Computed values

Compound	System	Method	Nonlocal correlation contribution to the adsorption energy (dispersion) [eV]
F2 adsorbed on bare Al(111)	coverage 0.91 per nm², reacted: split into 2 × F (on Al), 1 F-F bond opened	r2SCAN+rVV10	-0.05